DFT results

PBEsol on r²SCAN geometries gives dissolved Mn in ZrN (Fm-3m) (rich limits set by the pure elements or spontaneous vacancies, ignoring other compounds) (remark: not checked against measurements) an activation energy for interstitial diffusion at equilibrium under Zr-rich conditions, referenced to the most stable site of 3.89 eV and an activation energy for interstitial diffusion at equilibrium under N-rich conditions, referenced to the most stable site of 6.87 eV.
r²SCAN gives nickel impurity atoms dissolved in titanium mononitride (#225) (Δμi ≤ 0 and vacancy E_f ≥ 0 as the only bounds on the rich limits, no limits from other compounds) (remark: not checked against measurements) an activation energy for interstitial diffusion at equilibrium under Ti-rich conditions, referenced to the most stable site of 4.73 eV and an activation energy for interstitial diffusion at equilibrium under N-rich conditions, referenced to the most stable site of 6.22 eV.
optB86b-vdW on r²SCAN geometries gives tungsten impurity atoms dissolved in tantalum monocarbide (#225) (Δμi ≤ 0 and vacancy E_f ≥ 0 as the only bounds on the rich limits, no limits from other compounds) (remark: not checked against measurements) an activation energy for interstitial diffusion at equilibrium under Ta-rich conditions, referenced to the most stable site of 11.02 eV and an activation energy for interstitial diffusion at equilibrium under C-rich conditions, referenced to the most stable site of 11.61 eV.
r²SCAN gives titanium impurity atoms dissolved in tungsten disilicide (#139) (Δμi ≤ 0 and vacancy E_f ≥ 0 as the only bounds on the rich limits, no limits from other compounds) (remark: not checked against measurements; may not be converged with the cell's size; this route is in doubt) an activation energy for interstitial diffusion at equilibrium under W-rich conditions, referenced to the most stable site of 8.09 eV and an activation energy for interstitial diffusion at equilibrium under Si-rich conditions, referenced to the most stable site of 9.02 eV.
r²SCAN predicts that tungsten impurity atoms dissolved in titanium monocarbide (#225) (Δμi ≤ 0 and vacancy E_f ≥ 0 as the only bounds on the rich limits, no limits from other compounds) (remark: not checked against measurements; a lower, disordered structure isn't counted; this route is in doubt) has an activation energy for interstitial diffusion at equilibrium under Ti-rich conditions, referenced to the most stable site of 11.11 eV and an activation energy for interstitial diffusion at equilibrium under C-rich conditions, referenced to the most stable site of 11.91 eV.
RPBE on r²SCAN geometries predicts that dissolved Ta in HfN (Fm-3m) (rich limits set by the pure elements or spontaneous vacancies, ignoring other compounds) (remark: not checked against measurements) has an activation energy for interstitial diffusion at equilibrium under Hf-rich conditions, referenced to the most stable site of 11.51 eV and an activation energy for interstitial diffusion at equilibrium under N-rich conditions, referenced to the most stable site of 12.27 eV.
PBEsol on r²SCAN geometries predicts that nickel impurity atoms dissolved in zirconium (#194) (remark: the same calculation in r2SCAN missed its lab check) has an equilibrium activation energy for diffusion by the interstitial mechanism, relative to its most stable site of 0.44 eV.
RPBE on r²SCAN geometries predicts that copper impurity atoms dissolved in tantalum mononitride (#187) (Δμi ≤ 0 and vacancy E_f ≥ 0 as the only bounds on the rich limits, no limits from other compounds) (remark: not checked against measurements; this route is in doubt) has an activation energy for interstitial diffusion at equilibrium under Ta-rich conditions, referenced to the most stable site of 7.39 eV and an activation energy for interstitial diffusion at equilibrium under N-rich conditions, referenced to the most stable site of 9.28 eV.